PtAl$_{4}$Si (R$\bar{3}$m), (10$\bar{1}$0) surface, d$_{slab}$ = 6.1 Å by optB88-vdW → average DOS within approximately ±0.2 eV of the Fermi level 0.338 states/eV per atom
HfZr$_{2}$TiN$_{4}$ (P4mm), (110) surface, d$_{slab}$ = 11.2 Å by r2SCAN+SOC → average DOS within approximately ±0.2 eV of the Fermi level 0.379 states/eV per atom
NbNi$_{2}$ (Cmcm), (110) surface, d$_{slab}$ = 7.7 Å by DFT (PBEsol) → average DOS within approximately ±0.2 eV of the Fermi level 0.672 states/eV per atom
HfPdSb (Pnma), (010) surface, d$_{slab}$ = 10.9 Å by BLYP → average DOS within approximately ±0.2 eV of the Fermi level 0.567 states/eV per atom
Ru$_{5}$Ni (R32) by DFT (r2SCAN) → average DOS within approximately ±0.2 eV of the Fermi level 0.945 states/eV per atom
Zr2AuAg (P4/mmm), (110) surface, 4.3 Å film by WC → average DOS within approximately ±0.2 eV of the Fermi level 1.756 states/eV per atom
Ta$_{4}$CS$_{5}$ (C2/m), (100) surface, d$_{slab}$ = 21.9 Å by MS1 → average DOS within approximately ±0.2 eV of the Fermi level 0.220 states/eV per atom
LaPdIn$_{2}$ (Cmcm), (001) surface, d$_{slab}$ = 14.9 Å by hybrid DFT (HSE06) → average DOS within approximately ±0.2 eV of the Fermi level 0.414 states/eV per atom
Ti$_{2}$Nb$_{2}$CN$_{3}$ (P4mm) by DFT (r2SCAN) → average DOS within approximately ±0.2 eV of the Fermi level 0.406 states/eV per atom
Y$_{3}$RhGa$_{3}$Si$_{2}$ (P$\bar{6}$2m), (10$\bar{1}$0) surface, d$_{slab}$ = 5.9 Å by DFT (r2SCAN) → average DOS within approximately ±0.2 eV of the Fermi level 0.479 states/eV per atom
PuIr$_{2}$Si$_{2}$ (P4/nmm) by optB86b-vdW+SOC (remark: not the ground state) → average DOS within approximately ±0.2 eV of the Fermi level 1.546 states/eV per atom, largest local spin magnetic moment μ$_{spin}$ 4.357 Bohr magnetons, magnitude of the largest atomic orbital magnetic moment 2.806 Bohr magnetons
MgSc$_{2}$Sn$_{2}$ (P4/mbm), (100) surface, d$_{slab}$ = 3.7 Å by DFT (PBEsol) → average DOS within approximately ±0.2 eV of the Fermi level 1.395 states/eV per atom
CoNi$_{3}$ (P$\bar{6}$m2), (11$\bar{2}$0) surface, d$_{slab}$ = 4.9 Å by DFT (PBEsol) → average DOS within approximately ±0.2 eV of the Fermi level 1.643 states/eV per atom, spin polarization near the Fermi level -74.66 %, largest local spin magnetic moment μ$_{spin}$ 1.970 Bohr magnetons
Zr$_{3}$W$_{3}$N$_{4}$ (C2), (100) surface, d$_{slab}$ = 3.9 Å by r2SCAN+SOC → average DOS within approximately ±0.2 eV of the Fermi level 0.513 states/eV per atom
Zr$_{3}$NbC$_{2}$N$_{2}$ (P$\bar{6}$m2), (11$\bar{2}$0) surface, d$_{slab}$ = 7.9 Å by HISS → average DOS within approximately ±0.2 eV of the Fermi level 0.357 states/eV per atom
GeTe (P3m1) by hybrid DFT (HSE06) → average DOS within approximately ±0.2 eV of the Fermi level 0.070 states/eV per atom